[Stillinger-Weber (force field)] Hg4ZnSeTe4 (space group I-4m2), +2% biaxial strain in the (001) plane: volume = 31.9 Å^3/atom
[revTPSS] Sc2SnGeO5 (space group P3m1) (remark: doubtful: it includes the strain energy of another functional's geometry): formation energy = -2.20 eV per atom
[PBEsol] LaAsO4 (space group I41/amd), on the lattice of LaVO4: conduction-band effective mass = 0.54 m0
[HISS] Hf3TiS8, sheet, +3% biaxial strain in its plane: calculated direct band gap = 2.260 eV
[LDA] YMgAl4 (space group F-43m): D(E) averaged from about 0.2 eV below to about 0.2 eV above E_F = 0.719 states/eV per atom
[HSE06] Mg2PbHg4Se7 (space group R3m): volume = 29.9 Å^3/atom
[PBEsol+SOC] DyLi2Pb (space group Fm-3m): D(E) averaged from about 0.2 eV below to about 0.2 eV above E_F = 1.888 states/eV per atom, maximum spin magnetic moment on a single atom = 4.375 Bohr magnetons, magnitude of the largest atomic orbital magnetic moment = 3.183 Bohr magnetons
[HSE06+D3(BJ)] TiNbZrS3Se3 (space group R3): calculated E_gap = 0.00 eV
[vdW-DF-cx] RhPd8 (space group I4/mmm): D(E) averaged from about 0.2 eV below to about 0.2 eV above E_F = 2.222 states/eV per atom
[HSE06] ScCo2TaO6 (space group R3) (remark: doubtful: the run may have ended in a false, metastable or unconverged electronic or spin state): formation energy = -2.39 eV per atom
[r2SCAN+rVV10] C10H8I2N2Pt (space group C2/c): cell parameter a = 17.11 Å, b = 9.793 Å, lattice constant c = 7.388 Å, ρ = 3.456 g cm⁻³, mean distance to the closest neighbouring atom = 1.304 Å, conventional-cell β = 110.1 degrees
[HSE06] V2Ru (space group P-3m1): calculated E_gap = 0.00 eV
[HSE06] Y5ScGa2O2 (space group Amm2), +4.5% shear deformation between [010] and [100]: calculated E_gap = 0.00 eV
[PBEsol] InGeBi (space group Cm): volume = 25.7 Å^3/atom
[M06-SX] MgHg3SeTe3 (space group P3m1): calculated E_gap = 0.31 eV
[WC] CsMnC3N3 (space group Fm-3m), uniaxially strained by -2.25% along [111]: D(E) averaged from about 0.4 eV below to about 0.4 eV above E_F = 0.230 states/eV per atom, degree of spin polarisation around E_F = -90.68 %, maximum spin magnetic moment on a single atom = 1.415 Bohr magnetons